Computed values

Crystal & Case & Theory & Remark & Mean bond length of Hf [Å] & Shortest bond of Hf [Å] & Effective coordination number of Hf & Largest displacement of Hf from its ideal site [Å] & Largest displacement of O from its ideal site [Å] \\
\hline
perovskite SrHfO$_{3}$ with 1 Bi and 1 Na both substituting for Sr per 8 formula units & space group P1, fully optimized lattice, most stable atomic arrangement found & r2SCAN+rVV10 & not checked against measurements; functionals give different space groups & 2.078 & 2.018 & 6 & 0.10 & 0.54 \\